Calculated properties

Sr-doped polar orthorhombic Hf0.5Zr0.5O2 (Pca2₁) with Sr on 3.12% of cation sites and charge-compensating vacancies on 1.56% of O sites, film orientation (001), biaxial strain -3%, alloy model: one Zr16Hf15SrO63 SQS, domain state: single, tensor axes: 1 = long axis, 3 = P direction from the fluorite reference / r2SCAN+rVV10 / C33 at fixed internal atomic coordinates 449 GPa
Gd,Sc-codoped polar orthorhombic (Pca2_1) Hf0.5Zr0.5O2 with Gd on 6.25% and Sc on 6.25% of the cation sites and compensating vacancies on 3.12% of the O sites, at zero stress, single quasirandom Hf14Zr14Gd2Sc2O62 supercell without domain walls, tensor axes: 1 long axis, 3 along P (P = 0 in fluorite) / r2SCAN+rVV10 (remark: the polar phase is strongly distorted) / C33 at fixed internal atomic coordinates 442 GPa
ZrO2 in the polar orthorhombic Pca2₁ phase with La on 12.5% of the cation sublattice, layered by filling adjacent cation planes ⊥ b in turn, and charge-compensating vacancies on 3.12% of O sites, at zero stress, Zr28La4O62 supercell without domain walls, tensor axes: 1 long axis, 3 along P (P = 0 in fluorite) / r2SCAN+rVV10 (remark: linear only in small strains) / C33 at fixed internal atomic coordinates 399 GPa
polar orthorhombic (Pca21) ZrO2 with Y on 12.5% of the cation sites and compensating vacancies on 3.12% of the O sites, with the dopants filling adjacent cation planes in turn, normal to the polar phase's b axis, stress-free, Zr28Y4O62 cell, single domain, axis 1 the long one and 3 along the polarization as counted from fluorite / r2SCAN+rVV10 (remark: the polar phase is strongly distorted) / C33 at fixed internal atomic coordinates 420 GPa
Gd,Si-codoped polar orthorhombic (Pca2_1) ZrO2 with Gd on 6.25% and Si on 3.12% of the cation sites and compensating vacancies on 1.56% of the O sites, at zero stress, single quasirandom Zr29Gd2SiO63 supercell without domain walls, tensor axes: 1 long axis, 3 along P (P = 0 in fluorite) / r2SCAN+rVV10 / C33 at fixed internal atomic coordinates 425 GPa
Ba-doped polar orthorhombic Hf0.5Zr0.5O2 (Pca2₁) with Ba on 3.12% of cation sites and charge-compensating vacancies on 1.56% of O sites, film orientation (111), biaxial strain +3%, alloy model: one Zr16Hf15BaO63 SQS, domain state: single, tensor axes: 1 = long axis, 3 = P direction from the fluorite reference / r2SCAN+rVV10 / C33 at fixed internal atomic coordinates 402 GPa
polar orthorhombic (Pca21) ZrO2 with Gd on 12.5% of the cation sites and compensating vacancies on 3.12% of the O sites, (111) film at 0% biaxial strain, one quasi-random Zr28Gd4O62 cell, single domain, axis 1 the long one and 3 along the polarization as counted from fluorite / r2SCAN+rVV10 (remark: a more distorted form of the stress-free polar phase is lower) / C33 at fixed internal atomic coordinates 410 GPa
Er-doped polar orthorhombic HfO2 (Pca2₁) with Er on 18.8% of cation sites and charge-compensating vacancies on 4.69% of O sites, at zero stress, single quasirandom Hf26Er6O61 supercell without domain walls, tensor axes: 1 long axis, 3 along P (P = 0 in fluorite) / r2SCAN+rVV10 (remark: the polar phase is strongly distorted) / C33 at fixed internal atomic coordinates 444 GPa
Lu-doped polar orthorhombic Hf0.5Zr0.5O2 (Pca2₁) with Lu on 12.5% of cation sites and charge-compensating vacancies on 3.12% of O sites, at zero stress, single quasirandom Hf14Zr14Lu4O62 supercell without domain walls, tensor axes: 1 long axis, 3 along P (P = 0 in fluorite) / r2SCAN+rVV10 / C33 at fixed internal atomic coordinates 429 GPa
Y-doped polar orthorhombic Hf0.5Zr0.5O2 (Pca2₁) with Y on 12.5% of cation sites and charge-compensating vacancies on 3.12% of O sites, at zero stress, single quasirandom Hf14Zr14Y4O62 supercell without domain walls, tensor axes: 1 long axis, 3 along P (P = 0 in fluorite) / r2SCAN+rVV10 / C33 at fixed internal atomic coordinates 424 GPa
Mg-doped polar orthorhombic HfO2 (Pca2₁) with Mg on 3.12% of cation sites and charge-compensating vacancies on 1.56% of O sites, film orientation (111), biaxial strain +3%, alloy model: one Hf31MgO63 SQS, domain state: single, tensor axes: 1 = long axis, 3 = P direction from the fluorite reference / r2SCAN+rVV10 / C33 at fixed internal atomic coordinates 427 GPa
polar orthorhombic ZrO2 (space group 29) with a cation-site Ti fraction of 6.25%, film orientation (001), biaxial strain -3%, alloy model: one Zr30Ti2O64 SQS, domain state: single, tensor axes: 1 = long axis, 3 = P direction from the fluorite reference / r2SCAN+rVV10 / C33 at fixed internal atomic coordinates 439 GPa
polar orthorhombic (Pca21) Hf0.5Zr0.5O2 with Dy on 18.8% of the cation sites and compensating vacancies on 4.69% of the O sites, stress-free, one quasi-random Hf13Zr13Dy6O61 cell, single domain, axis 1 the long one and 3 along the polarization as counted from fluorite / r2SCAN+rVV10 (remark: the polar phase is strongly distorted; a more distorted form of the stress-free polar phase is lower) / C33 at fixed internal atomic coordinates 422 GPa